Simulation summary

Compound; Symmetry; Method; Result
Ca3Pd2As4; C2/m; r2SCAN; "CIELAB lightness 71; CIE a* 1; CIE b* 0.00; C*ab 1"
UPt; Cmcm; r2SCAN; density of states at the Fermi level with spin-orbit coupling 1.36 per eV per atom
ZrPdZn; Immm; r2SCAN; "absorption cross section per unit volume of a small sphere in water from 400 to 700 nm 14 μm²/μm³; absorption cross section per unit volume of a small sphere in water from 700 to 1350 nm 4.6 μm²/μm³"
Sc4CP2; Pbam, No. 55; r2SCAN; "volume dependence of the magnetic moment, ∂ln m/∂ln V 2.51; incompressibility K 106 GPa"